{"compound": "Ca3Pd6SnPb2", "space_group": "Immm", "method": "DFT-PBEsol", "mean distance from Pb to its 6 nearest neighbours [Å]": 2.972}
{"compound": "ordered PbSe0.2Te0.8", "space_group": "No. 12", "method": "DFT-r2SCAN", "mean distance from Pb to its 6 nearest neighbours [Å]": 3.233}